First-principles data

Ba5V4O15 (P-3m1), on the lattice of Ba5Nb4O15
functional: N12-SX
calculated minimum direct band gap: 2.598 eV